formula	space group	theory	result
Sr₂CoO₄	Cmce, No. 64	r²SCAN+U shifted to the HSE06 gap	refractive index along the a axis at 589 nm 2.91; refractive index along the b axis at 589 nm 4.83; n (E ∥ c, λ = 589 nm) 4.45
Rb3Mn2S4	C2/c	r²SCAN+rVV10	free-carrier plasma frequency 1.01 eV; Fermi-surface rms average of v_F 1.66 ×10⁵ m/s; product of resistivity and mean free path 99.9 ×10⁻¹⁶ Ω m²; ħω_p,min 0.36 eV; maximum Drude plasma frequency 1.67 eV; product of resistivity and electron mean free path along the most favourable axis 44.1 ×10⁻¹⁶ Ω m²
iridium(III) fluoride (IrF₃)	C2/m, No. 12	r²SCAN + spin-orbit coupling	spin splitting of the valence band 0.00 meV; valence-band spin-splitting constant 0.00 eV Å; conduction-band spin splitting 0.00 meV; spin-splitting coefficient α_CB 0.00 eV Å
BaPt₃GeSb	Cmcm, No. 63	r²SCAN	average interband ε₂ between 800 and 2500 nm 13
Mg₅Ru	C2/m, No. 12	r²SCAN	real part of the dielectric function at 633 nm 1.0; dielectric loss factor ε″ at 633 nm wavelength 20
Ca₂Pd₃GaGe₄	P4̄m2, No. 115	r²SCAN	maximum ρλ over the transport axes 22.4 ×10⁻¹⁶ Ω m²
V₂MoFe	P4/mmm, No. 123	r²SCAN	free-carrier plasma frequency 5.13 eV; Fermi-surface rms average of v_F 4.73 ×10⁵ m/s; product of resistivity and mean free path 9.54 ×10⁻¹⁶ Ω m²; ħω_p,min 5.05 eV; maximum Drude plasma frequency 5.16 eV; product of resistivity and electron mean free path along the most favourable axis 9.16 ×10⁻¹⁶ Ω m²
SnTa₂Te₄	P2₁/c, No. 14	r²SCAN+rVV10	density of electronic states at ε_F 0.031 per eV per atom